Simulation summary

O-deficient site (V_O) with added N close to the a-SiO2/a-InGaZnO4 interface (depth in a-SiO2 = 1.6 Å, relative to interface 1) was studied in TASK (remark: one site in one model; one charge is only metastable; the same calculation in HSE06 missed its lab check), where its trap energy ET − EV for the +1/0 transition, with respect to the a-InGaZnO4 valence band equals -0.28 eV. Within r2SCAN ΔSCF, a Zn atom (with a share of the trapped electrons; neighbours O at 1.96, 2.02 and 2.09 Å; nearest metal Zn at 2.55 Å; 1.59 Å from the defect) at an O vacancy (charge 0; the missing O was bonded to 1 Ga and 3 Zn; nearest metals Zn at 1.5 Å, Zn at 1.6 Å, Zn at 1.6 Å, Ga at 2.7 Å and In at 3.5 Å) in a-InGaZnO (In:Ga:Zn = 1:2:1) (remark: not checked against measurements; a learned potential made the glass) is found to have a Zn 2p binding energy relative to the average for zinc in the defect-free film of -0.17 eV. Within LAK with a full core hole on r2SCAN geometries, an O atom (of a hydroxyl; neighbours Zn at 2.03 Å (which has 4 O), In at 2.36 Å (6 O), In at 2.39 Å (6 O); H at 0.969 Å; 0.97 Å from the defect) at interstitial H (charge +1; as a hydroxyl; nearest metals Zn at 2.4 Å, In at 2.7 Å, Ga at 2.8 Å, In at 2.8 Å and Zn at 3.0 Å) in a-InGaZnO (In:Ga:Zn = 5:1:3) (1 eV line broadening, absolute energy scale set by the measured peak of ZnO) (remark: not checked against measurements; a learned potential made the glass) is found to have an absolute height of the 1st of 2 peaks in the oxygen K-edge absorption spectrum of 1.30 Mb and an O K-edge XAS peak cross-section (peak 2 of 2) of 0.79 Mb. Within HSE06 at r2SCAN's lattice, a substitutional selenium dopant next to hydrogen in an interstitial position in Si (defect charge 0, point group C3v) is found to have a d(H–Si) at the defect (64-atom host supercell, 1 k-point) of 1.525 Å. Within r2SCAN-D4//ωB97X-D3(BJ), the gas-phase dissociative electron attachment e⁻ + PH2(OiPr) → PH(OiPr) + H⁻ (remark: not checked against measurements) is found to have a thermodynamic energy threshold E_thr at 0 K of 2.43 eV. the 180° domain wall on (100) in polar orthorhombic (Pca21) ZrO2 (with the tetragonal pattern reversed and the polar layers in register, at +2% biaxial strain across the polar axis) was studied in r2SCAN+rVV10, where its d_mean(Zr) inside a domain equals 2.181 Å, its mean bond length of Zr at the wall equals 2.190 Å and its average Zr bond length at the saddle point of domain-wall motion equals 2.180 Å. Within DFT (r2SCAN), the bcc W/fcc Ir heterointerface with W(110) ∥ Ir(111) as the contact planes (written bottom/top, 14:15 surface unit cells matched, mismatch strain up to 1.4%, each crystal twisted by 11° from the previous one (close-packed rows)) (remark: this method missed its lab check; an idealized interface) is found to have a W_adh, Ir on W of 5.54 J/m². a free pair of neutral aluminum and argon atoms (spin treatment: unrestricted, state: lowest found) was studied in scalar-relativistic r2SCAN, where its number of spin-up minus spin-down electrons with the atoms 2.6 Å apart equals 1, its number of spin-up minus spin-down electrons with the atoms 2.8 Å apart equals 1, its number of spin-up minus spin-down electrons with the atoms 3 Å apart equals 1 and its number of spin-up minus spin-down electrons with the atoms 3.25 Å apart equals 1.